First-principles data

RPBE//rev-vdW-DF2 gives PF3/MoSi2(110) (tetragonal phase, Mo/Si-terminated) (remark: the same calculation in rev-vdW-DF2 missed its lab check on binding energies) a G_ads (harmonic), 10 Pa, 200 °C of 0.11 eV, a G_ads (harmonic), 10 Pa, 300 °C of 0.36 eV and a G_ads (harmonic), 10 Pa, 400 °C of 0.60 eV.
r²SCAN+rVV10 gives the reaction PH3(g) + Cl* → PH2* + HCl(g) (exchange with a surface group; the molecule's H atom bonds to the surface group's Cl atom, and the rest of the molecule stays on the surface) at a surface Al atom on otherwise clean AlSb(110) (a neighbouring Sb bears H, 1.61 nm² cell) (remark: not checked against measurements; no saddle was found) an E_a (relative to the adsorbed state) of 2.30 eV.
ωB97M-V with measured sublimation enthalpies and rev-vdW-DF2's formation energy of the solid predicts that the reaction Ni(tmeda)Cl2(g) + 5 SiH2Cl2(g) → NiSi(s) + tmeda(g) + 4 SiHCl3(g) + 3 H2(g) (tmeda: tetramethylethylenediamine) (remark: this method missed its lab check) has an enthalpy of reaction at 298 K of -1.78 eV.
r²SCAN molecular dynamics predicts that the recoil ejection of HCl from the surface of bare α-quartz SiO2(0001) surface, its dangling bonds closed by Si–O–Si bridges, with HCl added (7.0 per nm²) (kick along the outward normal to the group HCl as a whole, which has no covalent bonds to the surface and whose Cl is outermost, 1.44 nm² cell at 0 K, one trajectory after a recoil of 0.1972 eV, the departing fragment being the kicked atoms with any ligands that hung on them, less any that have broken away) (remark: may be off, as the trajectory didn't conserve energy well) has an upward displacement of the departing fragment at t = 49.3 fs of 0.50 angstrom, an upward displacement of the departing fragment at t = 100.3 fs of 1.00 angstrom, an upward displacement of the departing fragment at t = 157.3 fs of 1.50 angstrom, an upward displacement of the departing fragment at t = 226.3 fs of 2.01 angstrom, an upward displacement of the departing fragment at t = 314.8 fs of 2.50 angstrom and an upward displacement of the departing fragment at t = 403.3 fs of 3.01 angstrom.
HSE06 predicts that a V_O–H pair near the monoclinic HfO2(001)/amorphous SiO2 heterointerface (d = 0.8 Å from interface 2 into m-HfO2) (remark: one site in one model; the passivant doesn't stay bonded at the defect; its depth differs with its charge) has a net spin polarization N↑ − N↓ in charge state +3 of 0.00 μ_B, a shortest bond length of the H atom, to O, charge state +3 of 0.967 angstrom and a net atomic charge on the H atom from IAO population analysis, charge state +3 of 0.41 e.
HISS predicts that interstitial O atom in the vicinity of the a-HfO2/a-Al2O3 interface (0.9 Å into the amorphous HfO2 from interface 1, bonded to 1 Hf + 1 O at charge +2, bonded to 2 Al + 1 Hf at charge -2) (remark: one site in one model; a metastable level in HSE06; includes a wider rearrangement of the stack; not converged with the cell's size; its depth differs with its charge; the same calculation in HSE06 missed its lab check) has a defect level (+1/-2) above E_V of a-HfO2 of 2.15 eV and a defect level (0/-1) above E_V of a-HfO2 of 2.65 eV.
HSE06 predicts that a Ta interstitial defect (Ta_{i}) in monoclinic O2Zr (P2_1/c, #14) has a d_NN(Ta–O) at q = 0 of 2.05 angstrom.
G0W0@ωB97X-D3(BJ)//ωB97X-D3(BJ) predicts that gaseous BCl2(OEt) (name: dichloro(ethoxy)borane) has a vertical ionization energy from occupied level 7 (counted from the HOMO, degenerate levels as one) of 13.7 eV, a vertical ionization energy from occupied level 8 (counted from the HOMO, degenerate levels as one) of 14.4 eV, a vertical ionization energy from occupied level 9 (counted from the HOMO, degenerate levels as one) of 15.0 eV, a vertical ionization energy from occupied level 10 (counted from the HOMO, degenerate levels as one) of 15.7 eV, a vertical ionization energy from occupied level 11 (counted from the HOMO, degenerate levels as one) of 16.4 eV and a vertical ionization energy from occupied level 12 (counted from the HOMO, degenerate levels as one) of 17.1 eV.
PBEsol at r²SCAN's lattice gives the Ga–C complex (Ga_{Al}–C_{O}) in α-Al2O3 (q = 0, point group C1) a length of the defect's C-Ga bond of 1.887 angstrom.
rev-vdW-DF2 predicts that the band of the umbrella of CH3 bonded to C (mixed with the antisymmetric deformation of CH3 bonded to C; the higher in wavenumber of 2 such; one mode per cell) at the reacting site after the step ZnEt2 → ZnEt* + Et* on clean Mo(110) surface (cell covering 1.1 square nanometres) (remark: not checked against measurements; the product may have lower forms) has an out-of-plane IR intensity per cell of 2.0 km/mol.
r²SCAN+rVV10 gives wurtzite-structure ZnO with 8.33% of its cation sites occupied by Cd ((0001) layer biaxially strained by -3%, one Zn44Cd4O48 quasirandom cell, no configurational averaging) (remark: not checked against measurements) a c-axis longitudinal speed of sound under open-circuit conditions of 6.88 km/s.
ωB97M-V//ωB97X-D3(BJ) predicts that the gas-phase reaction Al(CH3CH(CH3)O)(CH3)2 + Si(OH)2(OSiH3)2 → Al(OSi(OH)(OSiH3)2)(CH3CH(CH3)O)(CH3) + CH4 (second reactant: a molecular model of a geminal silanol; surface modeled: silica) (remark: not checked against measurements; the new group bends back onto the metal, which a surface may not allow) has a reaction Gibbs energy Δ_rG at 300 °C and 1 bar of -128.4 kJ mol⁻¹ and a reaction Gibbs energy Δ_rG at 400 °C and 1 bar of -118.3 kJ mol⁻¹.
r2SCAN predicts that V2AlC (P63/mmc) (MAX-phase structure, in shear on (0001) along [2-1-10], other stresses relaxed) has a true stress in shear at 15.8% strain of 15.7 GPa and a true stress in shear at 17.5% strain of 13.7 GPa.
r2SCAN predicts that the Na–Na complex (Na_{Cu}–Na_{Cu}) in cuprite (Cu2O) (defect charge of 0) has a q_Bader(Cu) for one atom 3.6 Å from the defect center of 0.52 e, a q_Bader(Cu) for one atom 3.7 Å from the defect center of 0.53 e, a q_Bader(Cu) for one atom 3.8 Å from the defect center of 0.53 e, a mean QTAIM charge q(O) of 2 atoms 4.1 Å from the centre of the defect of -1.13 e, a q_Bader(Cu) for one atom 4.7 Å from the defect center of 0.45 e and a mean QTAIM charge q(Cu) of 2 atoms 5.8 Å from the centre of the defect of 0.55 e.
rev-vdW-DF2 predicts that the fragmentation SiBrN(CH3)2(a) → N(CH3)2(a) + SiBr(a) on (210)-oriented HfSi with silicon termination (axis convention b < c < a) has a nitrogen-silicon distance in the activated complex (bond being broken) of 2.82 angstrom, an imaginary frequency of the transition state (magnitude, rigid slab) of 77 cm-1, a Q_ads^TS (Bader, net) of -0.90 e and an E_ZPE(TS) − E_ZPE(IS) of -0.05 eV.
rev-vdW-DF2 predicts that the band of the antisymmetric Ge-Si stretch of SiH bonded to two Ge and Si (mixed with the motion of the slab's own bonds; one mode per cell) at the reacting site after the step SiH2* → SiH* + H* (bridging neighbouring atoms of two dimers in one row (Ge and Ge)) on otherwise clean Si(001)-2×1 (2.4 nm² cell) (remark: the product may have lower forms) has a mean length of the bonds involved in the stretch of 2.421 angstrom.